Calculated properties

| crystal | space group | system | method | result | experiment |
|---|---|---|---|---|---|
| Be2SnSiP4 | I-4 | - | Boltzmann equation in r2SCAN | Wigner coherence term as a fraction of the total lattice thermal conductivity at 300 K (r2SCAN, Boltzmann transport) 0.19 %; r2SCAN Boltzmann-transport lattice thermal conductivity anisotropy (highest/lowest direction) at 300 K 1.25; κ_lat along the lowest-conductivity axis (T = 300 K, BTE, r²SCAN) 36.87 W m-1 K-1; r2SCAN average phonon linewidth-to-frequency ratio at 300 K 0.3 %; average κL (r2SCAN, 300 K) 43.1 W m-1 K-1 | - |
| MgTeO4 | P21/c | temperature: 900, bands: hse06, carriers: holes, doping: 19 | AMSET without the carriers' screening of phonons (r2SCAN's bands fitted to HSE06's, with spin-orbit coupling) | p-type carrier mobility at 900 K computed with AMSET 1 cm² V⁻¹ s⁻¹; AMSET-calculated p-type mobility at 900 K along the axis with the second-highest mobility 1 cm² V⁻¹ s⁻¹; relative contribution of polar optical phonons to hole scattering in the pure crystal at 900 K 99 %; hole POP scattering rate at 900 K (undoped crystal) 924.4 per ps; hole mobility at p = 10¹⁹ cm⁻³ and 900 K (AMSET) 1 cm² V⁻¹ s⁻¹; AMSET electrical conductivity at 900 K for a hole concentration of 10¹⁹ cm⁻³ 1 S/cm | - |
| Cu2BeGeTe4 | I-4 | - | HSE | HSE06 Fermi surface complexity factor for electrons 1.9; minimum eigenvalue of the electron effective mass tensor at the HSE06 level 0.25 m0; HSE06 electron effective mass along the heaviest direction 0.26 m0; minimum same-k energy spacing from the lowest conduction band to the next near the conduction band minimum in HSE06 1.37 eV; assured n-type complexity factor calculated with the HSE06 hybrid functional 1.9; assured m*_DOS,e (HSE06) 0.39 m0 | - |
| NTc₂ | P6₃/mmc | - | r2SCAN, from the Fermi surface | average Drude plasma frequency 5.37 eV | - |
| Sc6As5Se | C2/m | - | r²SCAN | ΔEf -1.67 eV/atom | - |
| MgBeTe2 | I-42d | - | full matrix elements in PBEsol, on HSE06's bands | full-matrix-element electron mobility 240 cm² V⁻¹ s⁻¹ | - |
| Ga₂SSe | P-6m2 | - | G0W0 from r2SCAN (with r2SCAN's spin-orbit coupling added) | calculated minimum direct band gap (G0W0+SOC) 2.43 eV; lowest direct bandgap relative to the fundamental bandgap (one-shot GW with spin-orbit interaction) 0.00 eV | - |
| IrNpSn | Amm2 | - | r²SCAN | attenuation length at a wavelength of 30.4 nm from time-dependent DFT 13.3 nm; attenuation length at a wavelength of 58.4 nm from time-dependent DFT 12.7 nm; R(30.4 nm) from TDDFT 1.36 %; R(58.4 nm) from TDDFT 3.53 % | - |
| Ag₃GePd₆ | P2₁/m | (10-1) surface plane | r²SCAN | surface energy σ 1.34 J/m2 | - |
| ZnIn2Se4 | I-4 | (100) surface | r2SCAN+rVV10 | E_vac − E_VBM 6.08 eV | - |
| Al₂Pt₅Y | I4/mmm | - | r²SCAN | ΔEf -1.15 eV/atom | - |
| Al₇Sr₂Zn | P4mm | - | r²SCAN | magnetization M 0.00 μ_B/atom | - |
| C₂Ti₃Zn MAX phase | - | - | isotropic Eliashberg theory in r2SCAN | r2SCAN-based isotropic Migdal–Eliashberg critical temperature corrected for spin-orbit interaction where applicable 0.0 K | - |
| BiSc₄Te₃ | R-3m | - | r²SCAN | magnetization M 0.00 μ_B/atom | - |
| Mg₂P₂Zn | P3m1 | - | r2SCAN with the gap of HSE06, with independent particles | thin-film extinction coefficient (k) at λ = 633 nm 0.00; film refractive index at 633 nm 3.32 | - |
| Ga₂Se₂Te | I4₁md | - | an independent-particle absorption spectrum (r2SCAN, shifted to HSE06's gap) | calculated offset of the absorption edge above Eg 0.32 eV; birefringence (λ = 589 nm) 0.018; index of refraction at 589 nm 2.78 | - |
| Ge₂SiSn | I-42d | - | r²SCAN | largest principal value of the r2SCAN BTE lattice thermal conductivity tensor at 300 K 30.49 W m-1 K-1 | - |
| CdMg₂O₆W | R3 | - | r²SCAN | B0 141 GPa | - |
| CsTe₅Tl | Cmcm | (130) surface plane | r2SCAN+rVV10 | surface energy σ 0.27 J/m2 | - |
| SeTe₂Zn₃ | Cc | - | strained cells' stresses (r2SCAN+rVV10) | longitudinal elastic constant cl (input to AMSET) 92 GPa | - |
| Heusler Cu₂InTi | - | - | Meep, on r2SCAN | 365 nm extinction ratio as a wire-grid polarizer 40.9 dB; wire grid polarizer transmission (365 nm) 60 % | - |
| Hf2TiN | Immm | - | r²SCAN | a* minus b* in the CIE L*a*b* colour space -8.4 | - |
| Y4Zr3O12 | P-1 | (1-20) surface | r2SCAN+rVV10 | surface energy σ 1.27 J/m2 | - |
| α-SnSe | Pnma | - | r2SCAN, on the structure from r2SCAN+rVV10, of the electrons alone, at long wavelengths | refractive index from the r2SCAN meta-GGA 3.877; optical birefringence from the r2SCAN functional 0.259 | refractive index 3.8 (at 589 nm) |
| GeP₄S₇ | P-3m1 | - | HSE06+D3 | calculated min. direct gap 0.42 eV; density 3.39 g/cm³; E_compound − E_competing phases 286 meV atom⁻¹ | - |
| Cs₂F₆Pa | Cmcm | - | r²SCAN | magnetization M 0.00 μ_B/atom | - |
| Cu2ZrTe2Se | C2/m | temperature: 300, mass of: Te, mass: 32.0 | Boltzmann equation in r2SCAN, with Te's mass set to 32 | orientation-averaged phonon thermal conductivity at 300 K from the Boltzmann transport equation using r²SCAN and a modified mass for one element 3.13 W m-1 K-1; r2SCAN Boltzmann-transport lattice thermal conductivity κl along the best-conducting direction at 300 K after mass substitution on one element 4.99 W m-1 K-1; lattice thermal conductivity along the least conductive direction at 300 K (BTE, r2SCAN, one element's atomic mass modified) 1.64 W m-1 K-1; r2SCAN-BTE phonon thermal conductivity anisotropy factor (highest/lowest direction) at 300 K after changing the atomic mass of one element 3.04; isotopically pure average lattice thermal conductivity at 300 K (r2SCAN, BTE, one element's mass changed) 3.16 W m-1 K-1; mean phonon Γ/ω at 300 K (r2SCAN BTE, atomic mass of one species altered) 2.25 % | - |
| Ge₂O₆Ti | C2/c | - | r2SCANh | calculated bandgap energy 4.83 eV | - |
| O₅Ti₂Tl₂ | C2/m | - | r2SCAN+rVV10 | ΔEf -2.49 eV/atom | - |
| Ag₂CaSe₄Si | I222 | gap: own, wavelength: 589, thickness: 500 | r²SCAN | calculated offset of the absorption edge above Eg 1.52 eV; calculated Kane energy EP of the lowest direct interband transition 0.05 eV; index of refraction at 589 nm 2.78; birefringence (λ = 589 nm) 0.283 | - |
| LaN₆Ti₄ | Cmcm | - | r²SCAN | magnetization M 0.00 μ_B/atom | - |
| Cd₃HgSe₄ | P-43m | - | HSE | calculated min. direct gap 1.06 eV; calculated Eg^SOC 0.93 eV | - |